Simulation summary

formula & symmetry & system & theory & density of states within about 0.2 eV of the Fermi energy [states/eV per atom] & strain energy E$_s$ [meV atom⁻¹] & mean biaxial stress (tension positive) [GPa] \\
\hline
ordered NiGe$_{0.5}$Si$_{0.5}$ & Pmc2$_1$, #26 & biaxially strained by -1% in the (010) plane & PBE & 0.286 & 2.277 & -2.720 \\